[HSE06 (partly with r²SCAN force constants) + T-matrix and Boltzmann transport] 4H-SiC [P63mc], Rh on C's site, 4H polytype, quasi-cubic (k) C site, charge -1, Rh relaxed off the site, no free-carrier scattering, 1e20 defects/cm³, averaged over directions (remark: the same calculation in r2SCAN missed its lab check on dopants that give free carriers; the defect's scattering is probably a little low; from a small supercell, whose images affect the defect strongly): decrease in the lattice contribution to the thermal conductivity at 300 K = 69 %, increase in inverse thermal conductivity at 300 K = 4.6 m K/kW